{"formula": "Ga4P3As", "sg": "R-3m", "case": "Se substituting for As, 1 in 4", "xc": "MACE-MPA-0 (machine-learned potential)", "ΔE_sub [eV]": -0.13}
{"formula": "Re4As6S3", "sg": "R3m", "case": "Nb substituting for Re (next to 3 As, 3 Re and 3 S), 1 in 8", "xc": "LDA", "remark": "doubtful: it includes the strain energy of another functional's geometry", "ΔE_sub [eV]": -0.09}
{"formula": "Mg2WB6", "sg": "P6/mmm, no. 191", "case": "Pb_Mg, 1/8 substitution", "xc": "PBEsol", "ΔE_sub [eV]": 3.75}
{"formula": "GeSiO4", "sg": "Cmmm, no. 65", "case": "Bi_Ge, 1/4 substitution", "xc": "r²SCAN", "ΔE_sub [eV]": 5.82}
{"formula": "wurtzite cadmium sulphide", "sg": "P63mc, no. 186", "case": "Au_Cd, 1/18 substitution", "xc": "r²SCAN", "ΔE_sub [eV]": 2.75}
{"formula": "GeSi7", "sg": "R3m, no. 160", "case": "P_Ge, 1/4 substitution", "xc": "PBE", "remark": "doubtful: it includes the strain energy of another functional's geometry", "ΔE_sub [eV]": 0.22}
{"formula": "HfTi3CN", "sg": "Amm2", "case": "Zr substituting for Hf, 1 in 4", "xc": "PET-OMat-S (machine-learned potential)", "ΔE_sub [eV]": 0.13}
{"formula": "InAl3O6", "sg": "R3, no. 146", "case": "Ce_Al (site 3 of 3), 1/12 substitution", "xc": "PBEsol", "ΔE_sub [eV]": 2.50}
{"formula": "Al2PAs", "sg": "R3m, no. 160", "case": "Zn_Al (next to 4 As), 1/16 substitution", "xc": "PET-OMat-S (machine-learned potential)", "ΔE_sub [eV]": 1.02}
{"formula": "lautite (CuAsS)", "case": "Si_As, 1/8 substitution", "xc": "PET-MAD-S 1.6 (machine-learned potential)", "ΔE_sub [eV]": -0.20}
{"formula": "TiSnSe4", "sg": "P2/m, no. 10", "case": "As_Se (next to 1 Sn and 2 Ti), 1/16 substitution", "xc": "optB88-vdW", "remark": "doubtful: it includes the strain energy of another functional's geometry", "ΔE_sub [eV]": 0.89}
{"formula": "InLiO", "sg": "Cmmm", "case": "Mg substituting for In, under -0.8% of biaxial strain in the (110) plane (on the ordered crystal's own axes), 1 in 8", "xc": "LDA", "ΔE_sub [eV]": -1.17}
{"formula": "W2Mo2S7Se", "sg": "P3m1, no. 156", "case": "Sb_S (site 2 of 7), 1/28 substitution", "xc": "MACE-MPA-0+D3(BJ) (machine-learned potential)", "ΔE_sub [eV]": 2.45}
{"formula": "6R-tantalum(IV) sulfide", "case": "Se_S (site 4 of 4), 1/16 substitution", "xc": "rVV10", "ΔE_sub [eV]": 0.60}
{"formula": "CdInAlO4", "sg": "R3m, no. 160", "case": "Sn_In, +1.5% biaxial strain in the (0001) plane (indexed on the ordered cell), 1 in 4", "xc": "SevenNet-0 (machine-learned potential)", "ΔE_sub [eV]": 0.16}
{"formula": "NbP", "sg": "I41md", "case": "Ti substituting for Nb, 1 in 18", "xc": "PBE", "remark": "doubtful: it includes the strain energy of another functional's geometry", "ΔE_sub [eV]": -0.12}
{"formula": "Hf2TiCN2", "sg": "P3m1, no. 156", "case": "Cl_C, 1/4 substitution", "xc": "vdW-DF2", "remark": "doubtful: it includes the strain energy of another functional's geometry", "ΔE_sub [eV]": 2.04}
{"formula": "copper zinc tin sulfide (Cu2ZnSnS4)", "sg": "I-42m, no. 121", "case": "Ga_Sn, 1/4 substitution", "xc": "PBEsol+D3", "remark": "doubtful: it includes the strain energy of another functional's geometry", "ΔE_sub [eV]": -0.75}
{"formula": "ilmenite magnesium metastannate", "case": "In_Sn, 1/8 substitution", "xc": "PET-OMat-S (machine-learned potential)", "ΔE_sub [eV]": 1.60}
{"formula": "CdHgTe2", "sg": "P3m1, no. 156", "case": "Zn_Hg, 1/9 substitution", "xc": "PBE", "remark": "doubtful: it includes the strain energy of another functional's geometry", "ΔE_sub [eV]": -0.19}
{"formula": "Ti2AlC MAX phase", "sg": "P63/mmc", "case": "Zr substituting for Ti, 1 in 16", "xc": "PBEsol", "ΔE_sub [eV]": 0.42}
{"formula": "Sr3Hf2TaO9", "sg": "P4/mmm", "case": "N substituting for O (site 2 of 4), 1 in 18", "xc": "PBEsol", "ΔE_sub [eV]": 2.34}
{"formula": "TaMoSe4", "sg": "P-6m2, no. 187", "case": "Te_Se (next to 3 Ta), 1/16 substitution", "xc": "PET-OMAD-S (machine-learned potential)", "remark": "doubtful: it includes the strain energy of another functional's geometry", "ΔE_sub [eV]": 0.94}
{"formula": "Be4HfTi3Si4", "sg": "P2/m, no. 10", "case": "Ta_Ti (site 3 of 3), 1/6 substitution", "xc": "PBE", "remark": "doubtful: it includes the strain energy of another functional's geometry", "ΔE_sub [eV]": 0.59}
{"formula": "15R-silicon carbide", "case": "B_C (site 1 of 5), 1/20 substitution", "xc": "PET-OMAD-S (machine-learned potential)", "ΔE_sub [eV]": 2.03}
{"formula": "LaPt3Si", "sg": "Pmm2, no. 25", "case": "Ge_Si, 1/6 substitution", "xc": "r²SCAN", "ΔE_sub [eV]": 0.80}
{"formula": "Sr3CrN3", "sg": "P63/m", "case": "Cu substituting for Cr, 1 in 4", "xc": "PBEsol", "ΔE_sub [eV]": 2.90}
{"formula": "alpha2-trititanium aluminide", "case": "Ge_Al, 1/6 substitution", "xc": "r²SCAN", "ΔE_sub [eV]": -0.58}
{"formula": "SiSn", "sg": "P3m1", "case": "Ge substituting for Si (next to 4 Si), 1 in 12", "xc": "PET-OMAD-S (machine-learned potential)", "ΔE_sub [eV]": -0.13}
{"formula": "sulvanite-type copper tantalum sulfide", "case": "Ni_Cu, 1/12 substitution", "xc": "PBEsol", "ΔE_sub [eV]": 0.47}
{"formula": "AlGaMgO4", "sg": "R3m, no. 160", "case": "Ge_Al, 1/4 substitution", "xc": "PBE", "ΔE_sub [eV]": 4.20}
{"formula": "CsKHCl", "sg": "P4mm, no. 99", "case": "Br_Cl, 1/8 substitution", "xc": "PET-OMat-S (machine-learned potential)", "ΔE_sub [eV]": 0.47}